DFT results

Na2O6SnTe (#14) was studied in r²SCAN, where its largest principal effective mass of holes equals 6.04 m₀, its energy separation to the next band at the valence band maximum equals 0.01 eV, its smallest splitting between the lowest and next conduction bands near the conduction band minimum equals 2.44 eV, its closest approach in energy of the top valence band to the next lower band around the VBM equals 0.00 eV, its absolute CBM offset between spin channels equals 0.00 eV and its energy separation between the VBM and the opposite-spin valence band edge equals 0.00 eV.

Within G0W0 with the Bethe-Salpeter equation (from r2SCAN), AlNbO6PbSr (#216) is found to have a calculated optical energy gap from BSE on top of G0W0 of 4.04 eV, a lowest zero-momentum exciton energy EX (G0W0/BSE) of 4.09 eV and a calculated exciton binding energy included in the optical gap of 0.69 eV.

AsCaNa (#62) was studied in r²SCAN, where its ε∞ equals 7.54.

LaPdAs (P63/mmc) was studied in r²SCAN, where its average volume per atom equals 22.4 A^3/atom.

B2C2O11Ta2 (#8) was studied in PBE, of the electrons alone, at long wavelengths, where its refractive index (RI) equals 1.656 and its birefringence Δn equals 0.251.

Within a calculation of effective masses (r2SCAN on HSE06's structure, without spin-orbit coupling), anti-K2NiF4-type As2Ca4O is found to have a lowest hole effective mass in any crystal direction of 0.71 m₀, a largest principal effective mass of holes of 0.80 m₀, an energy separation to the next band at the valence band maximum of 0.02 eV, a smallest splitting between the lowest and next conduction bands near the conduction band minimum of 0.59 eV, a closest approach in energy of the top valence band to the next lower band around the VBM of 0.00 eV and a larger of the average electron and hole effective masses in r2SCAN of 0.77 m₀.

Within r²SCAN, ordered Ba0.5Sr1.5Pt (#164) is found to have a hyperbolic bandwidth of 0.00 eV, a chroma √(a*² + b*²) of 25, a CIE 1976 lightness (L*) of 69, a colour coordinate a* of 8, a CIELAB yellow-blue coordinate b* of 24 and a minimum ħω_p over polarizations of 2.22 eV.

Within HSE06, thallium gallium telluride (#140) is found to have a calculated lowest direct bandgap of 0.90 eV.

NbOBr3 (Ama2) was studied in r2SCAN+rVV10, where its magnetization M equals 0.00 μ_B/atom.

Ca2CdP2 (#36) was studied in r²SCAN, where its maximum piezoelectric coupling k² of a plate's thickness-extension mode equals 4.3 %, its max. longitudinal piezoelectric d coefficient equals 15.8 pC/N, its maximum longitudinal piezoelectric stress coefficient equals 0.66 C/m², its highest longitudinal piezoelectric g coefficient equals 96.9 mV m/N, its hydrostatic piezoelectric strain constant equals 5.5 pC/N and its maximum shear piezoelectric coefficient over all crystal orientations equals 21.5 pC/N.

Within HSE06, metaboric acid (#31) is found to have a calculated band gap of 7.89 eV.

Within HSE06, FHfN (#59) is found to have a calculated band gap of 3.46 eV.

Within r²SCAN, K6Cu2SnAs4 (I222) is found to have an average volume per atom of 30.6 A^3/atom.

Within r²SCAN, CeLuCo4 (F-43m) is found to have a ΔHf of -0.11 eV atom⁻¹.

Within r2SCAN+rVV10, AsBr5Ca2Sn (#156) is found to have a density of 3.87 g/cc, a formation energy with respect to competing phases of 43 meV atom⁻¹ and a cohesive energy of 3.68 eV atom⁻¹.

Within r2SCAN, from the optical spectrum, Heusler Pd2SnY is found to have a ħω_p (Drude) of 4.56 eV.

Within r²SCAN, CdHfF6 (R-3) (remark: without LO-TO splitting) is found to have a maximum zone-center phonon frequency (no LO-TO splitting) of 651 cm-1.

Within r²SCAN, potassium iodate (#161) is found to have an ε∞ of 3.29, a min. optical phonon freq. (Γ point) of 32 cm-1, a maximum zone-center phonon frequency with LO-TO splitting of 811 cm-1 and an average frequency of the IR-active modes of 59 cm-1.

Within an independent-particle absorption spectrum (r2SCAN, shifted to HSE06's gap), Ca3MgTiN4 (P-1) is found to have a birefringence at 589 nm of 0.092, a refractive index at 589 nm of 2.50 and a calculated optical absorption edge minus bandgap of 0.31 eV.

Within r²SCAN, B2BaO8Si2 (#150) is found to have a density of 3.61 g/cc, a formation energy with respect to competing phases of 10 meV atom⁻¹ and a cohesive energy of 6.56 eV atom⁻¹.

Within a calculation of masses (PBEsol's bands fitted to HSE06's, with spin-orbit coupling), PbS4Sr3 (#139) (carriers: both) is found to have a valence band complexity factor Nv*K* from HSE06 of 5.6, an assured p-type complexity factor at the HSE06 level of 5.6 and a minimum vertical separation between the two highest valence bands near the VBM (HSE06) of 1.27 eV.

BiF2KO (#129) was studied in PET-MAD, harmonic, on a structure that the potential relaxed and DFT didn't, where its MLIP-predicted lowest ω_opt(Γ) (< 0 if imaginary) equals -50 cm-1, its highest zone-centre mode wavenumber from an ML force field neglecting LO/TO splitting equals 550 cm-1, its lowest phonon frequency at cell-doubling wavevectors from a machine-learning potential (negative if imaginary) equals -63 cm-1, its most negative phonon frequency (MLIP, 0 if no imaginary modes) equals -63 cm-1 and its upper limit of the phonon spectrum predicted by an ML potential equals 583 cm-1.

Within HSE06, CaF4Pd (#88) is found to have a calculated lowest direct bandgap of 3.30 eV.

LiPS2 (#9) was studied in r²SCAN, where its average volume per atom equals 19.1 A^3/atom.